Q: What does r²SCAN give for the yttrium scandium silicide YScSi (I4/mmm)?
A: The nearest neighbours (Sc–Si) is 2.87 Å and the nearest neighbours (Y–Si) is 3.03 Å.

Task: estimate the r²SCAN result for the sodium iridium fluoride NaIrF6 (C2/m).
Answer: nearest neighbours (Ir–F) 1.88 Å and nearest neighbours (Na–F) 2.27 Å

Task: estimate the r²SCAN result for Ba3B10O17Br2 (C2/c).
Answer: nearest neighbours (B–O) 1.35 Å, nearest neighbours (Ba–O) 2.67 Å and nearest neighbours (Ba–Br) 3.25 Å

Task: estimate the r²SCAN result for the hafnium zirconium nickel phosphide Hf2ZrNi4P4 (Pm).
Answer: nearest neighbours (Ni–P) 2.26 Å, nearest neighbours (Hf–P) 2.51 Å and nearest neighbours (Zr–P) 2.65 Å

Task: estimate the r²SCAN result for the yttrium platinum gallium silicide YPt2GaSi (P4/nmm).
Answer: nearest neighbours (Pt–Si) 2.32 Å, nearest neighbours (Pt–Ga) 2.55 Å and nearest neighbours (Y–Pt) 3.13 Å

Task: estimate the r2SCAN+rVV10 result for Th6PSe3S2 (C2/m).
Answer: nearest neighbours (Th–P) 2.84 Å, nearest neighbours (Th–S) 2.85 Å and nearest neighbours (Th–Se) 2.99 Å

Q: What does r²SCAN give for BiAlS2 (P2/c)?
A: The nearest neighbours (Al–S) is 2.40 Å and the nearest neighbours (Bi–S) is 2.80 Å.

Q: What does r²SCAN give for ScIn5 (Cmmm)?
A: The nearest neighbours (Sc–In) is 3.13 Å and the nearest neighbours (In–In) is 3.14 Å.

Q: What does r²SCAN give for Sr2AgIn3Al4 intermetallic (P-4m2)?
A: The nearest neighbours (In–Al) is 2.71 Å, the nearest neighbours (Ag–Al) is 2.74 Å and the nearest neighbours (Sr–Al) is 3.48 Å.

Q: What does r²SCAN give for La3Y2Mg3 intermetallic (Immm)?
A: The nearest neighbours (Y–Mg) is 3.26 Å and the nearest neighbours (La–Mg) is 3.41 Å.

Task: estimate the r²SCAN result for Sr3Pd4Zn4 intermetallic (Immm).
Answer: nearest neighbours (Pd–Zn) 2.50 Å and nearest neighbours (Sr–Pd) 3.30 Å

Task: estimate the r²SCAN result for NaSnO(AsO4) (C2/c).
Answer: nearest neighbours (As–O) 1.69 Å, nearest neighbours (Sn–O) 1.95 Å and nearest neighbours (Na–O) 2.24 Å

Task: estimate the r²SCAN result for MgRhCu intermetallic (Imma).
Answer: nearest neighbours (Cu–Cu) 2.41 Å, nearest neighbours (Rh–Cu) 2.50 Å and nearest neighbours (Mg–Rh) 2.89 Å

Q: What does r²SCAN give for Bi6Cr5Se16 (P-1)?
A: The nearest neighbours (Cr–Se) is 2.49 Å and the nearest neighbours (Bi–Se) is 2.76 Å.

Q: What does r²SCAN give for CrCuAl2 intermetallic (P4/mmm)?
A: The nearest neighbours (Cu–Al) is 2.57 Å and the nearest neighbours (Cr–Al) is 2.67 Å.

Q: What does r2SCAN+rVV10 give for the potassium mercury antimonide K4HgSb2 (R-3m)?
A: The nearest neighbours (Hg–Sb) is 2.65 Å and the nearest neighbours (K–Sb) is 3.50 Å.

Task: estimate the r2SCAN+rVV10 result for the cadmium technetium chloride CdTcCl6 (P-31m).
Answer: nearest neighbours (Tc–Cl) 2.37 Å and nearest neighbours (Cd–Cl) 2.63 Å

Q: What does r²SCAN give for CuZn7 intermetallic (P-6m2)?
A: The nearest neighbours (Cu–Zn) is 2.61 Å and the nearest neighbours (Zn–Zn) is 2.63 Å.

Q: What does r2SCAN+rVV10 give for KBa2PaSe5 (Immm)?
A: The nearest neighbours (Pa–Se) is 2.69 Å, the nearest neighbours (Ba–Se) is 3.19 Å and the nearest neighbours (K–Se) is 3.90 Å.

Q: What does r2SCAN+rVV10 give for Ag3SnSe2S2 (C2)?
A: The nearest neighbours (Sn–S) is 2.43 Å, the nearest neighbours (Ag–S) is 2.48 Å and the nearest neighbours (Sn–Se) is 2.55 Å.

Q: What does r²SCAN give for Fe2Rh3 intermetallic (C2/m)?
A: The nearest neighbours (Fe–Rh) is 2.57 Å.

Q: What does r2SCAN+rVV10 give for the yttrium tin telluride YSnTe3 (C2/m)?
A: The nearest neighbours (Te–Te) is 2.83 Å, the nearest neighbours (Sn–Te) is 2.85 Å and the nearest neighbours (Y–Te) is 3.07 Å.

Q: What does r²SCAN give for the titanium cobalt telluride Ti3CoTe (P21/m)?
A: The nearest neighbours (Ti–Co) is 2.20 Å and the nearest neighbours (Ti–Te) is 2.77 Å.

Q: What does r²SCAN give for ZrZn2 (P63/mmc)?
A: The nearest neighbours (Zn–Zn) is 2.48 Å and the nearest neighbours (Zr–Zn) is 2.85 Å.